Calculated properties

Within r2SCAN meta-GGA, amblygonite (LiAl(PO$_{4}$)F) is found to have an electrons per atom (filled shells, Al 3p) of 0.7, a band centre from the valence band top (filled shells, Al 3p) of -5.59 eV, an electrons per atom (filled shells, P 3p) of 1.1, a band centre from the valence band top (filled shells, P 3p) of -5.24 eV, an electrons per atom (filled shells, O 2p) of 5.1 and a band centre from the valence band top (filled shells, O 2p) of -2.81 eV.
cubic ScMnFe$_{4}$ (space group F$\bar{4}$3m, No. 216) was studied in r2SCAN meta-GGA, where its electrons per atom (filled shells, Sc 3d) equals 2.0, its band centre from the Fermi level (filled shells, Sc 3d) equals -1.56 eV, its electrons per atom (filled shells, Mn 3d) equals 5.6, its band centre from the Fermi level (filled shells, Mn 3d) equals -2.21 eV, its electrons per atom (filled shells, Fe 3d) equals 6.8 and its band centre from the Fermi level (filled shells, Fe 3d) equals -2.02 eV.
SrTi(AsO4)2 (space group P-3) was studied in r2SCAN meta-GGA, where its electrons per atom (filled shells, Ti 3d) equals 1.9, its band centre from the valence band top (filled shells, Ti 3d) equals -3.82 eV, its electrons per atom (filled shells, As 4s) equals 0.5, its band centre from the valence band top (filled shells, As 4s) equals -8.45 eV, its electrons per atom (filled shells, As 4p) equals 1.1 and its band centre from the valence band top (filled shells, As 4p) equals -4.72 eV.
tetragonal Sr$_{4}$SbTe$_{2}$Br (space group I4/mmm, No. 139) was studied in r²SCAN+rVV10, where its electrons per atom (filled shells, Te 5p) equals 5.4, its band centre from the valence band top (filled shells, Te 5p) equals -2.16 eV, its electrons per atom (filled shells, Br 4p) equals 5.7 and its band centre from the valence band top (filled shells, Br 4p) equals -4.64 eV.